Simulation summary

Crystal; Symmetry; Functional; Result; experimental value
ordered ZrS1.5Se0.5; P3m1; PBE+D3(BJ); "elastic constant C13 9.39 GPa; elastic constant C33 46.89 GPa; elastic constant C44 13.01 GPa"; -
wurtzite GaAs; -; DFT (r2SCAN); "elastic constant C13 27.04 GPa; elastic constant C33 173.8 GPa; elastic constant C44 37.32 GPa; Poisson's ratio (Hill average) 0.235; Vickers hardness (empirical estimate) 7.056 GPa; longitudinal speed of sound in a polycrystal 5.058 km/s"; "GaAs (F-43m): longitudinal speed of sound 5.24 km/s; GaAs (sphalerite, F-43m): Poisson's ratio 0.29, Vickers hardness 7.5 GPa (50 g load)"
AgCu5Cl6; P3m1; DFT (LDA); "elastic constant C13 62.10 GPa; elastic constant C33 111.6 GPa; elastic constant C44 9.21 GPa; Poisson's ratio (Hill average) 0.427; longitudinal speed of sound in a polycrystal 4.123 km/s; transverse speed of sound in a polycrystal 1.473 km/s"; -
CuZnS2; P-4m2; DFT-PBEsol; "elastic constant C13 78.42 GPa; elastic constant C33 107.8 GPa; elastic constant C44 36.39 GPa; Poisson's ratio (Hill average) 0.376; longitudinal speed of sound in a polycrystal 5.131 km/s; transverse speed of sound in a polycrystal 2.289 km/s"; -
YAlN2; R3m; DFT-PBE; "elastic constant C13 80.03 GPa; elastic constant C33 293.5 GPa; elastic constant C44 1.04 GPa; Poisson's ratio (Hill average) 0.421"; -
MoTiN2; P4/mmm; rev-vdW-DF2; "elastic constant C13 153.2 GPa; elastic constant C33 604.2 GPa; elastic constant C44 92.05 GPa; Poisson's ratio (Hill average) 0.325; longitudinal speed of sound in a polycrystal 8.094 km/s; transverse speed of sound in a polycrystal 4.120 km/s"; -
TiSiC2; P3m1; DFT-PBE; "elastic constant C13 102.0 GPa; elastic constant C33 351.6 GPa; elastic constant C44 48.03 GPa; Poisson's ratio (Hill average) 0.303; longitudinal speed of sound in a polycrystal 9.104 km/s; transverse speed of sound in a polycrystal 4.835 km/s"; -
ZnSnO3; R32; LDA+U; "elastic constant C13 123.5 GPa; elastic constant C33 267.0 GPa; elastic constant C44 59.97 GPa; Poisson's ratio (Hill average) 0.348; longitudinal speed of sound in a polycrystal 6.237 km/s; transverse speed of sound in a polycrystal 3.009 km/s"; -
ordered InGa0.5Al0.5S3; P-6m2; DFT-PBEsol; "elastic constant C13 48.31 GPa; elastic constant C33 152.4 GPa; elastic constant C44 40.07 GPa; Poisson's ratio (Hill average) 0.338; longitudinal speed of sound in a polycrystal 5.428 km/s; transverse speed of sound in a polycrystal 2.686 km/s"; -
ordered Ge0.125Si0.875; I-42m; GFN1-xTB (tight binding); "elastic constant C13 59.87 GPa; elastic constant C33 125.7 GPa; elastic constant C44 55.26 GPa; Poisson's ratio (Hill average) 0.268; Vickers hardness (empirical estimate) 6.793 GPa; longitudinal speed of sound in a polycrystal 7.520 km/s"; -
ScBiGa2O6; R3; BLYP; "elastic constant C13 43.35 GPa; elastic constant C33 145.7 GPa; elastic constant C44 38.48 GPa; Poisson's ratio (Hill average) 0.306; longitudinal speed of sound in a polycrystal 5.021 km/s; transverse speed of sound in a polycrystal 2.652 km/s"; -
InScO3; R3m; DFT-PBEsol; "elastic constant C13 88.64 GPa; elastic constant C33 257.5 GPa; elastic constant C44 56.90 GPa; Poisson's ratio (Hill average) 0.343; longitudinal speed of sound in a polycrystal 6.697 km/s; transverse speed of sound in a polycrystal 3.273 km/s"; -